DFT results

SCAN+rVV10 run on HgZn4As3 in R-3m, No. 166, using the NaZn4As3 cell parameters finished: calculated band gap = 0.00 eV
BEEF-vdW run on C4O2Se4 in P2_1/c, No. 14, at a pressure of 1.5 GPa finished: volume = 19.3 Å³ per atom
PET-OMat-S (machine-learned potential) run on Na2BrI in P4/mmm finished: volume = 31.5 Å³ per atom
PBEsol run on PbCd2HgSe4 in C2, No. 5 finished: volume = 30.9 Å³ per atom
PBEsol run on KDyO2 in R-3m, No. 166 (remark: doubtful: the average over energy may be far from the value at the Fermi level itself, and can even change the other way) finished: density of states within about 0.2 eV of the Fermi level = 1.244 states/eV per atom
rev-vdW-DF2 run on Sc2CF2 in R-3m, No. 166 finished: calculated smallest direct gap = 1.364 eV
PBEsol+DMFT run on WMoS4 in P-6m2, No. 187 finished: largest lasting moment of a d shell in the paramagnet = 0.000 μB, largest instantaneous moment of a d shell = 1.726 μB
PBEsol run on SrK6F8 in R-3, No. 148 finished: mean electron effective mass = 0.56 electron masses
HSE06+D3 run on BNH5Br in Cmc2_1, No. 36, using the BNH5Cl cell parameters finished: mean distance to the nearest neighbour = 1.218 Å, mean distance from the Br site to its first shell of neighbours = 2.065 Å
LDA run on Al2SSeTe in P1, No. 1, P1-type order, 62% pairs of dissimilar atoms (remark: doubtful: it includes the strain energy of another functional's geometry) finished: energy relative to the Cm order = -11.48 meV/atom
PBEsol run on Pb2Mg3SnS6 in P3m1, No. 156 (remark: without LO-TO splitting) finished: highest zone-center phonon frequency = 332 cm⁻¹
PBEsol run on rutile-type PdF2 in P4_2/mnm, No. 136 (remark: doubtful: a missing or small moment may come from starting with too little spin, or none) finished: density of states within about 0.2 eV of the Fermi level = 0.785 states/eV per atom